Calculations on silicon-site vanadium neighboring a fluorine interstitial defect in 4H-silicon carbide in P6_3mc (4H polytype, charge +1, spin 1/2, on the quasi-cubic site of Si, about C1 symmetry, nucleus: V with 1 F at 1.85 Å, 4 C at 1.91 to 2.14 Å and 3 Si at 2.52 to 2.57 Å, part of the defect and with the most spin) with DD-PBE0 on HSE06 geometries (remark: transition-metal guests' couplings missed their lab check; the orbital term is left out, and may be large) yield a Fermi contact contribution to the ⁵¹V hyperfine coupling of -99.7 MHz and a ⁵¹V anisotropic hyperfine coupling constant b (A_∥ = A_iso + 2b) of -84.8 MHz.